Computed values

1. Co2PdPt (P-1): DFT (PBEsol) mean nearest-neighbour (NN) distance of palladium for a coordination number of 13 2.689 Å